When Rb3SbSe4 [I-43m, #217] is calculated with PBEsol, the cell volume per atom is 34.8 Å^3/atom.
We ran PBEsol on In3VNi2Se6 [P-62m] and found that its E_form is -0.24 eV per atom.
We ran PET-MAD-S 1.6 (machine-learned potential) on VZn3Ga3 [R-3m, #166] and found that its Voigt–Reuss–Hill shear modulus is 52.00 GPa, its E_Hill is 131.4 GPa, its elastic modulus C11 is 180.2 GPa, its elastic modulus C12 is 60.85 GPa, its elastic modulus C13 is 49.01 GPa and its elastic modulus C33 is 158.0 GPa.
We ran PET-OMat-S+D3(BJ) (machine-learned potential) on YTi2TaO8 [I-4m2] and found that its elastic modulus C44 is 32.95 GPa, its Poisson's ratio (Hill) is 0.367, its longitudinal sound speed in the polycrystalline material is 6.944 km s⁻¹, its transverse acoustic velocity v_T in polycrystalline form is 3.185 km s⁻¹ and its θ_D from the mean sound velocity is 460.5 K.
When ordered Cs0.5Rb2.5AuBr2 [C2/m, #12] is calculated with WC (remark: doubtful: it includes the strain energy of another functional's geometry), the E_form is -1.25 eV per atom.
We ran HISS on BaZnGe [Cmcm, #63] and found that its density of states within about 0.4 eV of the Fermi energy is 0.143 states/eV per atom.
When Ag8Al [I4/mmm, #139] (-3% (110) biaxial strain) is calculated with mBEEF, the calculated band gap is 0.00 eV.
We ran PBE0 on ordered In0.5Al1.5NAs [P3m1, #156] and found that its calculated band gap is 0.44 eV.
We ran r²SCAN on Pd2PtAg [P4/mmm] and found that its lowest optical phonon frequency at Γ (imaginary shown as negative) is 81.17 cm⁻¹.
We ran rVV10 on TiPtSe4 [P-3m1] and found that its elastic modulus C33 is 43.46 GPa, its elastic modulus C44 is 16.68 GPa and its Poisson's ratio (Hill) is 0.265.
When ordered MgGe0.5Si0.5P2 [I-4, #82] is calculated with MACE-MPA-0 (machine-learned potential) (remark: without LO-TO splitting), the highest phonon wavenumber at q = 0 (without LO–TO splitting) is 400 cm⁻¹.
When MgAl2Se4 [I-42m] (-1.5% biaxial strain in the (001) plane) is calculated with PET-OMAD-S (machine-learned potential), the E_strain is 2.888 meV/atom and the average in-plane stress (tensile positive) is -1.275 GPa.
When YCuC2 [Amm2] is calculated with MACE-MPA-0 (machine-learned potential) (remark: without LO-TO splitting), the highest phonon wavenumber at q = 0 (without LO–TO splitting) is 1179 cm⁻¹.
When BeCd3O4 [I-42m, #121] (fixed BeZn3O4 cell) is calculated with r²SCAN (remark: doubtful), the average ε_∞ is 4.869 and the long-wavelength refractive index n_∞ averaged over polarisation directions is 2.207.
When TaW5 [Cmmm, #65] (under an applied pressure of 1.5 GPa) is calculated with EAM (force field) (remark: without LO-TO splitting), the highest phonon wavenumber at q = 0 (without LO–TO splitting) is 228 cm⁻¹.
When GaAlN2 [R-3m] (+1.6% uniaxial strain along [11-20]) is calculated with r²SCAN, the lowest optical phonon frequency at Γ (imaginary shown as negative) is 180.1 cm⁻¹, the lattice thermal conductivity (κ_xx + κ_yy + κ_zz)/3 at room temperature is 17.66 W/mK, the κ_L (⊥ c, 300 K) is 17.41 W/mK, the c-axis lattice thermal conductivity at room temperature is 18.16 W/mK and the isotopically pure lattice thermal conductivity κ_pure at room temperature, averaged over x, y and z is 17.78 W/mK.
When Cu3ScIn2O6 [C2/m] is calculated with LDA, the E_form is -1.76 eV per atom.
When ordered Ge0.5Sn0.5O2 [Pmmm, #47] is calculated with r²SCAN (remark: without LO-TO splitting), the highest phonon wavenumber at q = 0 (without LO–TO splitting) is 864 cm⁻¹.
We ran PET-MAD-S 1.6+D3(BJ) (machine-learned potential) on AuGeAs [R3m, #160] and found that its elastic modulus C44 is 12.25 GPa, its Poisson's ratio (Hill) is 0.306, its longitudinal sound speed in the polycrystalline material is 3.546 km s⁻¹, its transverse acoustic velocity v_T in polycrystalline form is 1.874 km s⁻¹ and its θ_D from the mean sound velocity is 216.3 K.
When CaScSb [P4/nmm, #129] is calculated with OFR2, the E_form is -0.88 eV per atom.
We ran r²SCAN on Ta2Se3 [P21/m] (+1.2% biaxial strain in the (100) plane) and found that its cell volume per atom is 20.7 Å^3/atom.
We ran HSE06 on Ca2CuS3 [Immm, #71] (remark: without LO-TO splitting) and found that its highest phonon wavenumber at q = 0 (without LO–TO splitting) is 376 cm⁻¹.
When BaSrMgAs2 [Cmc21, #36] (under an applied pressure of 1 GPa) is calculated with SG4, the calculated E_g (direct) is 0.987 eV.
We ran CHGNet 0.3.0 (machine-learned potential) on ordered Al0.5In0.5P0.25As0.75 [C2/m, #12] (+1.2% (001) biaxial strain) and found that its E_strain is 2.168 meV/atom and its average in-plane stress (tensile positive) is 1.289 GPa.